Calculated properties

Calculations on ordered Zr0.5Hf0.5Pd (space group Cmmm) with PBEsol yield an electronic density of states near the Fermi level (within about 0.4 eV) of 0.920 states/eV per atom, a G_Hill of 30.50 GPa, an aggregate Young's modulus Y (VRH) of 85.68 GPa, a polycrystalline Poisson's ratio ν (Hill average) of 0.404, a vL (polycrystal) of 4.127 km/s and a transverse acoustic velocity vT in polycrystalline form of 1.653 km/s.

With PBEsol, we obtain for Al2 As7 Ga1 In4 (space group Cm) a theoretical widest gap in the density of states around EF of 0.261 eV and a theoretical occupied-unoccupied gap of 0.261 eV.

With WC, we obtain for a (11-20)-oriented ordered K0.5Na0.5CdSb surface (space group P-3m1) (film thickness 9.6 Å) (remark: doubtful: it includes the strain energy of another functional's geometry) a surface energy σ of 0.31 J/m^2.

With LDA, we obtain for Sc5AgSe8 (space group F-43m) (remark: doubtful: it includes the strain energy of another functional's geometry) a formation energy from the elements of -1.47 eV per atom.

Calculations on SnGe2Si4 (space group Imm2) with r²SCAN yield an a-axis length of 4.000 Å, a b-axis lattice constant of 4.005 Å and a lattice parameter c of 39.77 Å.

With OFR2, we obtain for Sn(Au) in fluorite-type gold dialuminide (7.69% Sn-doped) an electronic density of states near the Fermi level (within about 0.4 eV) of 0.259 states/eV per atom.

With r2SCAN+rVV10, we obtain for Mo(W) (q = 0) (site 1 of 2) in Mo1 Te6 W2 (space group P3m1) (36 atoms/cell) a theoretical widest gap in the density of states around EF of 0.965 eV and a theoretical occupied-unoccupied gap of 0.965 eV.

Calculations on Ag1 Sc1 Se2 (space group P212121) with vdW-DF-cx (remark: doubtful: it includes the strain energy of another functional's geometry) yield a formation energy from the elements of -1.13 eV per atom.

Calculations on a (010) film of TiV6Mo5 (about 13 Å thick ({110} on the underlying cubic axes)) with PBEsol yield a theoretical band gap Eg of 0.00 eV.

Calculations on Pt1 Si1 Sr1 (space group P4/nmm) with r²SCAN yield an a-axis length of 4.197 Å, a lattice parameter c of 8.512 Å, a mass per unit volume of 6.884 g/cc, a mean nearest-neighbor separation of 2.725 Å and a Pt–neighbour distance averaged over the 4 closest atoms of 2.458 Å.

With PBEsol, we obtain for the (010) surface of Sc2FeSi2 (space group C2/m) (5.9 Å film) a surface energy σ of 2.25 J/m^2.

Calculations on a (11-20)-oriented ordered Hf0.5Ti0.5As0.5P0.5 surface (space group P-3m1) (film thickness 9.0 Å) with BEEF-vdW (remark: doubtful: it includes the strain energy of another functional's geometry) yield a surface energy σ of 1.73 J/m^2.

With HSE06, we obtain for a neutral Cd vacancy (site 7 of 7) in Cd7Se6Te (space group R3m) (42-atom cell, from the pure elements) (remark: doubtful: it includes the strain energy of another functional's geometry) an E_f of 4.45 eV.

With optB88-vdW, we obtain for Ge3Sb2SeTe5 (space group Cm) (remark: doubtful) an electronic density of states near the Fermi level (within about 0.4 eV) of 0.284 states/eV per atom.

Calculations on Ba1 O9 Pb1 Sr2 Zr2 (space group P3m1) with HSE06 yield a V/N of 14.6 Å^3/atom.

Calculations on Ga(Fe) (q = 0) in Co1 Fe1 Ga1 Si1 (space group F-43m) (32 atoms/cell) with r²SCAN (remark: doubtful) yield an avg. 1NN radial relaxation around the defect (+ outward, − inward) of 0.106 Å and a maximum host-atom displacement Δr_max of 0.136 Å.